First-principles data

Within r²SCAN, LaScAl4 in Pmma (2 + 2 superlattice) is found to have a Sc–neighbour distance averaged over the 16 closest atoms of 3.260 Å.